beta-gallium(III) oxide, pair made of zinc substituting for gallium and carbon substituting for oxygen, charge 0, spin 1/2, on the Ga site with 4 O at a mean 1.84 Å and the O site with 3 Ga at a mean 1.87 Å, about C1 symmetry, nucleus: O with 1 C at 1.46 Å and 2 Ga at 2.00 Å, 1.46 Å from the atom with the most spin / HSE06 / net p spin on the atom (in its PAW sphere): 0.038 electrons
low-density a-InGaZnO4 model with ρ = 5.53 g·cm⁻³, O atom (neighbours Zn at 1.98 Å (which has 4 O), Zn at 2.00 Å (4 O), In at 2.16 Å (5 O), In at 2.20 Å (6 O)), non-defective cell, melt-quench realization 7, spectrum broadened by 1 eV, photon energies calibrated using the experimental ZnO peak / r2SCAN with a full core hole (remark: not checked against measurements; a learned potential made the glass) / peak cross-section of the O K-edge absorption (1st of 2 peaks): 1.12 Mb / peak cross-section of the O K-edge absorption (2nd of 2 peaks): 1.15 Mb
4H-silicon carbide, pair made of the oxygen interstitial and scandium substituting for silicon, 4H polytype, charge +1, spin 1, on the quasi-cubic site of Si, about C1 symmetry, nucleus: Si with 4 C at 1.85 to 1.88 Å, 3.76 Å from the atom with the most spin / r2SCAN on HSE06 geometries (remark: the ground state is unsure) / net spin on the atom (in its Voronoi cell): -0.003 electrons
amorphous multicomponent oxide with In, Ga and Zn cations in a mole ratio of 1:1:2, O atom (neighbours Ga at 1.82 Å (which has 4 O), Zn at 1.93 Å (4 O), In at 2.04 Å (5 O)), non-defective cell, melt-quench realization 5, spectrum broadened by 1 eV, photon energies calibrated using the experimental ZnO peak / r2SCAN with a full core hole (remark: such values missed their lab check; a learned potential made the glass) / onset of the O K-edge absorption (where the cross-section reaches 0.25 Mb): 531.97 eV / centroid of the O K-edge absorption (over 528 to 548 eV): 538.82 eV / peak energy of the O K-edge absorption (1st of 3 peaks): 534.5 eV / peak energy of the O K-edge absorption (2nd of 3 peaks): 536.9 eV / peak energy of the O K-edge absorption (3rd of 3 peaks): 540.9 eV